First-principles data

| Formula | Case | Method | Remark | Mean Z*aa(Na) [e] | Average Born effective charge of Na along the b axis [e] | Mean Born effective charge Z*cc of Na [e] | Mean Z*aa(Ta) [e] | Average Born effective charge of Ta along the b axis [e] | Mean Born effective charge Z*cc of Ta [e] |
|---|---|---|---|---|---|---|---|---|---|
| NaTaO₃ perovskite | (001)-oriented film under -1% biaxial strain, Pnma phase, pseudocubic axes with a ≤ b | PBEsol on r2SCAN+rVV10 geometries | not checked against measurements | 1.07 | 1.07 | 1.08 | 8.28 | 8.28 | 8.29 |